PBEsol ΔSCF on r2SCAN+rVV10 geometries gives a Mo atom (in C5MoO5; bonded to 5 C, and to 2 Mo of the surface) of the adsorbed product of the step Mo(CO)6 → Mo(CO)5* + CO* on clean (110) surface of molybdenum (coverage 0.89 per nm²) (remark: its lab check passed, but had no case like this; the product may have lower forms; less sure for a transition metal in a compound) a core-level Mo 3d5/2 binding energy (from the Fermi level, calibrated to one measured line) of 227.76 eV and a core-level Mo 3d5/2 binding-energy shift (relative to the substrate's own line) of -0.14 eV.
r2SCAN ΔSCF on r2SCAN+rVV10 geometries gives a Mo atom (in ClMoO2; bonded to 2 O and Cl, and to O of the surface) of the adsorbed product of the step MoO2Cl2 → MoO2Cl* + Cl* on Ru(0001) slab with an ordered (2×2) overlayer of O adatoms in threefold hcp positions (¼ monolayer) (coverage 0.99 per nm²) (remark: its lab check passed, but had no case like this; its calibration, in a metal, may not carry over; the product may have lower forms; less sure for a transition metal in a compound) a core-level Mo 3d5/2 binding energy (from the Fermi level, calibrated to one measured line) of 230.01 eV.
LAK ΔSCF on r2SCAN geometries predicts that a Mo atom (bonded to 1 O at 2.14 Å, 8 Mo at 2.64 to 3.17 Å and 1 Nb at 3.13 Å; bonded to the added Nb; in the electrode's outer plane) at Nb on Al's site (2.1 Å into the amorphous Al2O3 from the electrode's outer plane) in a stack of amorphous Al2O3 between Mo(110) electrodes with 6.2 more O per nm² (remark: atoms' shifts narrowly missed their lab check; one small model of the interface; the stack has a lower, rebuilt form) has a core-level Mo 3d5/2 binding energy (from the Fermi level, calibrated to one measured line) of 228.13 eV and a core-level Mo 3d binding-energy shift (relative to the mean line inside the electrode without the defect) of 0.01 eV.
PBEsol ΔSCF on r2SCAN+rVV10 geometries gives a Mo atom (in CHCl3MoO2; bonded to 2 O and 3 Cl, and to O of the surface) of the adsorbed product of the step O-MoCl4* + HCOOH → O-MoCl3(O2CH)* + HCl (earlier: MoCl5 binds at O-H and loses Cl as HCl) on α-cristobalite SiO2(101) with 4.9 single silanols per nm² (coverage 0.61 per nm²) (remark: its lab check passed, but had no case like this; its calibration, in a metal, may not carry over; the product may have lower forms; less sure, as electrons probably drifted into a level that the hole pulls down; about the mean of a spin-split line; functionals disagree widely; less sure for a transition metal in a compound) a core-level Mo 3d5/2 binding energy (from the vacuum level of the adsorbate-free surface, calibrated to one measured line) of 238.11 eV.
RPBE ΔSCF on r2SCAN+rVV10 geometries gives a Mo atom (bonded to 6 F) of intact adsorbed MoF6 on bare W(110) (coverage 0.88 per nm²) (remark: its lab check passed, but had no case like this; partly dissociated, with a bond stretched by over 18%; its calibration, in a metal, may not carry over; at best metastable, as a reacted form is lower; about the mean of a spin-split line; less sure for a transition metal in a compound) a core-level Mo 3d5/2 binding energy (from the Fermi level, calibrated to one measured line) of 229.65 eV.
r2SCAN ΔSCF on r2SCAN+rVV10 geometries gives a Mo atom (in ClMoO2; bonded to 2 O and Cl, and to 2 N of the surface) of the adsorbed product of the step N-H* + MoO2Cl2 → N-MoO2Cl* + HCl on GaN(10-10) with one NH2 on each surface Ga atom and one H on each surface N atom (coverage 1.01 per nm²) (remark: its lab check passed, but had no case like this; its calibration, in a metal, may not carry over; the product may have lower forms; less sure, as electrons probably drifted into a level that the hole pulls down; functionals disagree widely; less sure for a transition metal in a compound) a core-level Mo 3d5/2 binding energy (from the vacuum level of the adsorbate-free surface, calibrated to one measured line) of 235.78 eV.
r2SCAN ΔSCF on r2SCAN+rVV10 geometries predicts that a Mo atom (in MoO2; bonded to 2 O, and to 3 Cu of the surface) of the adsorbed product of the step MoO2Cl* → MoO2* + Cl* (earlier: MoO2Cl2 dissociates at its bond to Cl) on clean (111) surface of copper (coverage 1.14 per nm²) (remark: its lab check passed, but had no case like this; its calibration, in a metal, may not carry over; the product may have lower forms; about the mean of a spin-split line; less sure for a transition metal in a compound) has a core-level Mo 3d5/2 binding energy (from the Fermi level, calibrated to one measured line) of 228.66 eV.
r2SCAN ΔSCF on r2SCAN+rVV10 geometries predicts that a Mo atom (bonded to 6 F, and to O of the surface) of intact adsorbed MoF6 on clean surface of InGaZnO4 in the amorphous phase (coverage 0.86 per nm²) (remark: its lab check passed, but had no case like this; one small patch, and a learned potential made the glass; partly dissociated, with a bond stretched by over 18%; its calibration, in a metal, may not carry over; a bond of the surface opens; less sure, as electrons probably drifted into a level that the hole pulls down; functionals disagree widely; less sure for a transition metal in a compound) has a core-level Mo 3d5/2 binding energy (from the vacuum level of the adsorbate-free surface, calibrated to one measured line) of 240.30 eV.
r2SCAN ΔSCF on r2SCAN+rVV10 geometries gives a Mo atom (bonded to 6 C, and to Si of the surface) of intact adsorbed Mo(CO)6 on clean Si-Co-Si trilayer-terminated CoSi2(111) (coverage 0.91 per nm²) (remark: its lab check passed, but had no case like this; its calibration, in a metal, may not carry over; at best metastable, as a reacted form is lower; less sure for a transition metal in a compound) a core-level Mo 3d5/2 binding energy (from the Fermi level, calibrated to one measured line) of 228.65 eV.